Computed values

| Formula | System | Method | Remark | Quadrupole coupling C_Q of ⁷¹Ga [MHz] | Field-gradient asymmetry η |
|---|---|---|---|---|---|
| amorphous In-Ga oxide (In:Ga = 1:5) | Ga atom (bonded to 5 O; 3.41 Å from the defect) at interstitial H (charge -1; as a hydroxyl; nearest metals Ga at 2.4 Å, Ga at 2.7 Å, In at 2.7 Å, Ga at 2.8 Å and In at 3.2 Å) | r2SCAN | such values missed their lab check; a learned potential made the glass; it may ionize in a larger cell; metals trap two of the electrons, and in HSE06 such forms are almost never as stable as charge +1 | 22.8 | 0.46 |